* elementary step SiI2* → SiI* + I* on Si-terminated MoSi2(10-11) (hexagonal phase): rev-vdW-DF2 (remark: not checked against measurements; the surface itself rearranges) Δ_rE for separately adsorbed species -0.61 eV